crystal, space group, functional, enthalpy of formation [eV atom⁻¹]
Ir₂NiCuAl₄, Amm2, HSE, -0.81
La3Ga4, Immm, MACE-MPA-0 (machine-learned potential), -0.66
Ca₂Ir₂Al, Immm, MACE-MPA-0 (machine-learned potential), -0.65
CsRb3Rh2Sb4, Amm2, MACE-MPA-0 (machine-learned potential), -0.34